| Crystal | Symmetry | Functional | Vibrational free energy (50 K) [meV/atom] | Vibrational free energy (100 K) [meV/atom] | Vibrational free energy (200 K) [meV/atom] | Vibrational free energy (298 K) [meV/atom] | Vibrational free energy (600 K) [meV/atom] | Vibrational free energy (1000 K) [meV/atom] |
|---|---|---|---|---|---|---|---|---|
| ZnGeAsP | Cc | r2SCAN | 39 | 36 | 20 | -6 | -127 | -346 |
| AlSbO4 | Cmmm | r2SCAN | 84 | 83 | 78 | 67 | 2 | -138 |
| Al2CuAgSe4 | I-42m | r2SCAN | 32 | 27 | 6 | -26 | -166 | -411 |
| BaCaTe2 | R-3m | r2SCAN+rVV10 | 18 | 10 | -19 | -60 | -230 | -517 |
| AuGaSe2 | I-42m | r2SCAN+rVV10 | 24 | 17 | -9 | -46 | -204 | -474 |
| Al5GaCo6 | Cmmm | r2SCAN | 50 | 49 | 40 | 21 | -74 | -258 |
| TiBiSbO6 | P-31c | r2SCAN | 65 | 63 | 53 | 35 | -55 | -229 |
| Rh3CaB2 | P6/mmm | r2SCAN | 51 | 49 | 37 | 16 | -87 | -282 |